Simulation summary

A Zn atom (bonded to 5 O at 2.02 to 2.36 Å) in amorphous In-Zn oxide (In:Zn = 1:3) (defect-free, quenched sample 2) was studied in HSE06 on r²SCAN geometries (remark: such values missed their lab check; a learned potential made the glass), where its zinc-67 quadrupolar coupling C_Q equals 15.7 MHz. Within LAK on r²SCAN geometries, a Zn atom (bonded to 4 O; 3.48 Å from the defect) at an O vacancy (charge 0; the missing O was bonded to 3 In and 1 Ga; nearest metals In at 2.0 Å, Ga at 2.0 Å, In at 2.2 Å, In at 2.5 Å and Zn at 3.5 Å) in low-density amorphous structure of InGaZnO4 at 4.75 grams per cubic centimetre (remark: such values missed their lab check; a learned potential made the glass) is found to have a zinc-67 quadrupolar coupling C_Q of -16.6 MHz. Within LAK on r²SCAN geometries, a Zn atom (bonded to 4 O; 3.62 Å from the defect) at an O vacancy holding one H (charge +1; as H on metal; the missing O was bonded to 2 In and 2 Zn; nearest metals Zn at 1.8 Å, In at 2.1 Å, In at 2.3 Å, Zn at 2.5 Å and In at 3.1 Å) in amorphous indium gallium zinc oxide with an atomic ratio of In:Ga:Zn = 1:1:2 (remark: such values missed their lab check; a learned potential made the glass) is found to have a zinc-67 quadrupolar coupling C_Q of 25.4 MHz. A Zn atom (bonded to 4 O; 3.50 Å from the defect) at an O vacancy (charge 0; the missing O was bonded to 4 Zn; nearest metals Zn at 1.7 Å, Zn at 1.9 Å, Zn at 2.1 Å, Zn at 2.8 Å and Zn at 2.9 Å) in amorphous In-Zn oxide (In:Zn = 1:5) was studied in HSE06 on r²SCAN geometries (remark: such values missed their lab check; a learned potential made the glass; it may ionize in a larger cell), where its zinc-67 quadrupolar coupling C_Q equals -21.4 MHz.